1. amorphous Ga2O3, Ga atom (bonded to 4 O; to 5 O without the defect; 2.36 Å from the defect) at an O vacancy (charge +2; the missing O was bonded to 3 Ga; nearest metals Ga at 2.4 Å, Ga at 2.7 Å, Ga at 2.8 Å, Ga at 3.0 Å and Ga at 3.0 Å): HSE06 on r²SCAN geometries (remark: such values missed their lab check; a learned potential made the glass) quadrupole coupling C_Q of ⁷¹Ga -13.4 MHz
2. amorphous indium gallium oxide with an atomic In:Ga ratio of 2:1, Ga atom (bonded to 6 O; 3.41 Å from the defect) at an O vacancy holding one H (charge -1; as H on metal; the missing O was bonded to 2 In and 1 Ga; nearest metals Ga at 1.5 Å, In at 2.0 Å, In at 2.6 Å, In at 3.2 Å and Ga at 3.2 Å): r²SCAN (remark: such values missed their lab check; a learned potential made the glass; it may ionize in a larger cell; metals trap two of the electrons, and in HSE06 such forms are almost never as stable as charge +1; the sign means little, as η is near 1) quadrupole coupling C_Q of ⁷¹Ga 12.9 MHz, field-gradient asymmetry η 0.92
3. amorphous Ga-Zn oxide (Ga:Zn = 2:1), Ga atom (bonded to 4 O; 3.51 Å from the defect) at an O vacancy (charge +2; the missing O was bonded to 2 Ga and 1 Zn; nearest metals Zn at 1.9 Å, Ga at 1.9 Å, Ga at 3.0 Å, Zn at 3.3 Å and Ga at 3.5 Å): r²SCAN (remark: such values missed their lab check; a learned potential made the glass; the sign means little, as η is near 1) quadrupole coupling C_Q of ⁷¹Ga 16.5 MHz, field-gradient asymmetry η 0.97
4. amorphous In-Ga oxide (In:Ga = 1:5), Ga atom (bonded to 4 O at 1.83 to 1.95 Å), defect-free, quenched sample 3: r²SCAN (remark: such values missed their lab check; a learned potential made the glass; the sign means little, as η is near 1) quadrupole coupling C_Q of ⁷¹Ga 25.8 MHz, field-gradient asymmetry η 0.92
5. amorphous Ga-Zn oxide (Ga:Zn = 1:1), Ga atom (bonded to 4 O; 3.22 Å from the defect) at interstitial H (charge -1; as H on metal; nearest metals Zn at 1.6 Å, Zn at 2.0 Å, Zn at 3.2 Å, Ga at 3.2 Å and Zn at 3.5 Å): HSE06 on r²SCAN geometries (remark: such values missed their lab check; a learned potential made the glass; usually not the lowest form at this charge; the sign means little, as η is near 1) quadrupole coupling C_Q of ⁷¹Ga 18.2 MHz
6. amorphous phase of In-Ga-Zn-O with 3:2:1 cation stoichiometry, Ga atom (bonded to 4 O; 3.26 Å from the defect) at an O vacancy holding two H (charge 0; as two H on metals; the missing O was bonded to 2 In, 1 Ga and 1 Zn; nearest metals Zn at 1.7 Å, Ga at 2.0 Å, In at 2.8 Å, In at 2.8 Å and In at 3.2 Å): HSE06 on r²SCAN geometries (remark: such values missed their lab check; a learned potential made the glass; includes a lasting rearrangement of the glass) quadrupole coupling C_Q of ⁷¹Ga -20.1 MHz
7. amorphous gallium zinc oxide with an atomic Ga:Zn ratio of 5:1, Ga atom (neighbours O at 1.80, 1.81 and 1.82 Å; H at 1.66 Å; nearest metal Ga at 3.06 Å; 1.66 Å from the defect) at an O vacancy holding one H (charge +1; as H on metal; the missing O was bonded to 3 Ga and 1 Zn; nearest metals Ga at 1.7 Å, Ga at 2.1 Å, Ga at 2.3 Å, Zn at 2.8 Å and Ga at 3.5 Å): r²SCAN (remark: such values missed their lab check; a learned potential made the glass) quadrupole coupling C_Q of ⁷¹Ga 14.7 MHz, field-gradient asymmetry η 0.57
8. amorphous gallium zinc oxide with an atomic Ga:Zn ratio of 1:2, Ga atom (bonded to 5 O; 3.85 Å from the defect) at an O vacancy (charge 0; the missing O was bonded to 2 Ga and 1 Zn; nearest metals Zn at 1.5 Å, Ga at 1.9 Å, Ga at 2.4 Å, Zn at 3.2 Å and Zn at 3.4 Å): HSE06 on r²SCAN geometries (remark: such values missed their lab check; a learned potential made the glass) quadrupole coupling C_Q of ⁷¹Ga -16.1 MHz
9. amorphous indium gallium oxide with an atomic In:Ga ratio of 1:2, Ga atom (bonded to 5 O; 2.62 Å from the defect) at interstitial H (charge +1; as a hydroxyl; nearest metals Ga at 2.4 Å, Ga at 2.5 Å, In at 2.5 Å, Ga at 2.6 Å and In at 2.8 Å): LAK on r²SCAN geometries (remark: such values missed their lab check; a learned potential made the glass) quadrupole coupling C_Q of ⁷¹Ga -8.6 MHz
10. amorphous indium gallium oxide with an atomic In:Ga ratio of 1:1, Ga atom (bonded to 4 O; 2.94 Å from the defect) at an O vacancy holding one H (charge +1; as H on metal; the missing O was bonded to 3 Ga; nearest metals Ga at 1.7 Å, Ga at 2.0 Å, Ga at 2.3 Å, Ga at 3.3 Å and In at 3.5 Å): r²SCAN (remark: such values missed their lab check; a learned potential made the glass; the sign means little, as η is near 1) quadrupole coupling C_Q of ⁷¹Ga -13.6 MHz, field-gradient asymmetry η 0.98
11. amorphous In-Ga-Zn oxide (In:Ga:Zn = 1:2:1), Ga atom (bonded to 6 O; to 4 O without the defect; 3.71 Å from the defect) at an O vacancy holding two H (charge 0; as two H on metals; the missing O was bonded to 2 Ga and 1 Zn; nearest metals Ga at 1.7 Å, Zn at 2.6 Å, Ga at 2.6 Å, Ga at 3.1 Å and Ga at 3.1 Å): LAK on r²SCAN geometries (remark: such values missed their lab check; a learned potential made the glass; includes a lasting rearrangement of the glass) quadrupole coupling C_Q of ⁷¹Ga -30.0 MHz
12. amorphous phase of In-Ga-Zn-O with 2:3:1 cation stoichiometry, Ga atom (bonded to 4 O; 3.96 Å from the defect) at interstitial H (charge +1; as a hydroxyl; nearest metals Zn at 2.3 Å, Zn at 2.4 Å, Ga at 2.4 Å, Ga at 2.5 Å and In at 3.0 Å): r²SCAN (remark: such values missed their lab check; a learned potential made the glass) quadrupole coupling C_Q of ⁷¹Ga 21.5 MHz, field-gradient asymmetry η 0.35
13. amorphous gallium zinc oxide with an atomic Ga:Zn ratio of 1:5, Ga atom (bonded to 4 O; 2.90 Å from the defect) at an O vacancy (charge +2; the missing O was bonded to 1 Ga and 3 Zn; nearest metals Zn at 2.2 Å, Zn at 2.4 Å, Zn at 2.8 Å, Ga at 2.9 Å and Ga at 3.1 Å): HSE06 on r²SCAN geometries (remark: such values missed their lab check; a learned potential made the glass; includes a lasting rearrangement of the glass) quadrupole coupling C_Q of ⁷¹Ga -16.1 MHz
14. amorphous phase of In-Ga-Zn-O with 1:3:2 cation stoichiometry, Ga atom (neighbours O at 1.88, 1.90, 1.98, 1.99 and 2.08 Å; nearest metal Ga at 2.95 Å; 2.54 Å from the defect) at interstitial H (charge +1; as a hydroxyl; nearest metals Ga at 2.5 Å, Ga at 2.5 Å, Ga at 3.3 Å, Zn at 3.4 Å and Ga at 3.5 Å): HSE06 on r²SCAN geometries (remark: such values missed their lab check; a learned potential made the glass) quadrupole coupling C_Q of ⁷¹Ga -13.7 MHz, field-gradient asymmetry η 0.60
15. amorphous phase of In-Ga-Zn-O with 3:1:1 cation stoichiometry, Ga atom (bonded to 5 O; to 6 O without the defect; 3.57 Å from the defect) at interstitial H (charge -1; as H on metal; nearest metals In at 1.8 Å, In at 2.2 Å, In at 2.8 Å, Ga at 3.6 Å and In at 3.6 Å): r²SCAN (remark: such values missed their lab check; a learned potential made the glass; the structure isn't a minimum in HSE06; usually not the lowest form at this charge; includes a lasting rearrangement of the glass) quadrupole coupling C_Q of ⁷¹Ga -19.5 MHz, field-gradient asymmetry η 0.11
16. amorphous In-Ga-Zn oxide (In:Ga:Zn = 1:4:1), Ga atom (bonded to 6 O; 3.83 Å from the defect) at an O vacancy holding one H (charge -1; as H on metal; the missing O was bonded to 2 Ga; nearest metals Ga at 1.9 Å, Ga at 2.3 Å, Zn at 2.6 Å, Ga at 2.9 Å and Zn at 3.0 Å): LAK on r²SCAN geometries (remark: such values missed their lab check; a learned potential made the glass; metals trap two of the electrons, and in HSE06 such forms are almost never as stable as charge +1; the sign means little, as η is near 1) quadrupole coupling C_Q of ⁷¹Ga -14.5 MHz
17. amorphous InGaZnO4, Ga atom (bonded to 4 O; 3.95 Å from the defect) at an O vacancy with one H 2.7 Å away (charge -1; as H on metal; the missing O was bonded to 1 In and 2 Zn; the metals nearest to the vacant site are Zn at 1.2 Å, Zn at 1.8 Å, In at 2.3 Å, Ga at 2.9 Å and Ga at 2.9 Å): r²SCAN (remark: such values missed their lab check; a learned potential made the glass; metals trap two of the electrons, and in HSE06 such forms are almost never as stable as charge +1) quadrupole coupling C_Q of ⁷¹Ga 14.1 MHz, field-gradient asymmetry η 0.47